When a beryllium-for-nitrogen substitution (Be_N) in Ta2N (ditantalum nitride) in P-31m (most favorable crystallographically distinct site) is calculated with r2SCAN, the Bader charge on Be is 0.41 e, the local magnetic moment on Be is 0 μB, the V_rel is 5.8 Å³ and the minimum Be-Ta distance is 2.24 Å.

We ran r2SCAN on vacancy-mediated beryllium diffusion in WC (tungsten carbide) in P-6m2 (substitutional on the C site, paired with V_C) and found that its Bader atomic charge of beryllium in the transition-state configuration is 1.32 e, its magnetic moment of Be at the transition state is 0 μB, its defect relaxation volume in the saddle-point configuration is 4.7 Å³, its shortest Be-W interatomic distance at the saddle point is 2.20 Å and its shortest Be-C interatomic distance at the saddle point is 2.86 Å.

When a beryllium-for-hafnium substitution (Be_Hf) in HfN (hafnium nitride) in Fm-3m is calculated with r2SCAN, the Bader charge on Be is 1.72 e, the local magnetic moment on Be is 0 μB, the V_rel is -3.5 Å³ and the minimum Be-N distance is 1.76 Å.

We ran r2SCAN on a boron-for-beryllium substitution (B_Be) in bromellite (beryllium oxide) (charge -3, atom: Be with 3 O at 1.62 to 1.70 Å, 1 B at 1.77 Å and 2 Be at 2.12 to 2.28 Å, 1.8 Å from the defect) and found that its ground-state Bader charge of Be is 1.66 e and its shift in the QTAIM atomic charge of Be from its value in the defect-free crystal is -0.06 e.